Simulation summary

Within HSE06, CdRb₂Cl₂Br₂ [#139] is found to have a lattice constant a of 5.293 Å, a lattice constant c of 17.05 Å, a density of 3.574 g/cm³, a mean distance to the nearest neighbour of 2.911 Å and a shortest distance between two atoms of 2.647 Å.